Calculated properties

With SevenNet-l3i5+D3(BJ) (machine-learned potential), we obtain for a sheet of InGa3Te2Se2 (space group Cm) (2 layers) a cleavage energy of 0.27 J/m2.
Calculations on the v_Mo^{0} defect (site 2 of 2) in Mo2VSnS8 (molybdenum vanadium tin sulfide) (space group No. 156) (36 atoms/cell) with PBEsol+DMFT yield a largest lasting moment of a d shell in the paramagnet of 0.556 μB and a largest instantaneous moment of a d shell of 1.832 μB.
Calculations on a neutral Zr vacancy in Ra2ZrO4 (space group I4/mmm) (35-atom cell) with PBEsol yield a calculated widest gap near the Fermi level of 3.509 eV and a calculated gap between filled and empty levels of 0.000 eV.
Calculations on the Se_C defect (next to 3 Nb and 3 Ti) in Nb3TiC2N2 (space group No. 160) (1-in-8 replacement) with SevenNet-0 (machine-learned potential) yield a substitution energy of 1.67 eV.
Calculations on the (100) surface of AcOBr (space group P4/nmm) (8.5 Å film) with HSE06 yield a mean distance to the nearest neighbour of 2.681 Å, a distance between the film's outermost nuclei of 6.620 Å and a shortest distance between two atoms of 2.346 Å.
Calculations on the (100) surface of SrCaGe (space group P4/nmm) (17.1 Å film) with HSE06 yield a calculated band gap of 0.50 eV.
Calculations on BaSrPBr (space group R3m) with PBEsol yield a volume of 33.3 Å³/atom.
With PBEsol, we obtain for Cs2PoAt6 (space group No. 225) an electron effective mass of 0.15 m_e.
With PBEsol, we obtain for the Sn_Al defect (10-fold site) in intermetallic Fe3Al4 (space group No. 12) (8.33% Sn doping) a lattice constant a of 9.991 Å, a lattice constant b of 7.502 Å, a lattice constant c of 7.758 Å, a mean distance from the doped site to its 10 nearest neighbours of 2.757 Å and a change in volume per atom of 2.112 %.
With PET-OMat-S (machine-learned potential), we obtain for the I_Se defect in Zn5CdSeTe5 (space group No. 156) (1-in-4 replacement) a substitution energy of 0.81 eV.
With HSE12s+SOC, we obtain for the (001) surface plane of InGaAl2O6 (indium gallium aluminum oxide) (space group No. 15) (7.8-Å-thick slab) (remark: doubtful: it includes the strain energy of another functional's geometry) a surface energy of 1.53 J/m2.
With r2SCAN, we obtain for Sn substituting for Sb (site 2 of 3) in In6Ga2As5Sb3 (space group Cm) (1 in 6) a substitution energy of 0.91 eV.